Computed values

formula & symmetry & case & method & remark & orbital MR (B ⊥ I, Bλ = 100 T nm, three-axis average) [%] & orbital MR (B ⊥ I, Bλ = 1000 T nm, three-axis average) [%] & orbital LMR at B × MFP = 100 T nm (mean of three axes) [%] & orbital LMR at B × MFP = 1000 T nm (mean of three axes) [%] \\
\hline
LaPdHg & P-62m & r2SCAN structure & r2SCAN with spin–orbit coupling + Boltzmann transport with a constant mean free path & not checked against measurements & 2.9 & 59 & 1.4 & 25 \\
D024 HfPd3 & P63/mmc & r2SCAN structure & r2SCAN + Boltzmann transport with a constant mean free path & not checked against measurements & 0.81 & 37 & 0.13 & 3.3 \\